Simulation summary

Crystal	Space group	System	Functional	Result	experimental value
chalcopyrite GaCuS$_{2}$	-	$\mathrm{Ge_{Ga}}$ center, 1 in 8	DFT (PBEsol)	substitution energy 1.71 eV	-
Ruddlesden-Popper SnBa$_{2}$O$_{4}$(100) surface	-	8.3 Å film	DFT (PBEsol)	electron affinity 2.12 eV	-
Ta$_{2}$Se$_{3}$(110) surface	P2$_{1}$/m, #11	11.9 Å film	HSE06 hybrid DFT	calculated band gap 0.23 eV	-
hexagonal delafossite CuYO$_{2}$	-	$\mathrm{Sc_{Y}}$ center, 1 in 8	HSE06 hybrid DFT	calculated widest gap near the Fermi level 3.903 eV; calculated gap between filled and empty levels 3.903 eV	undoped CuYO2 (phase not stated): optical gap 3.5 eV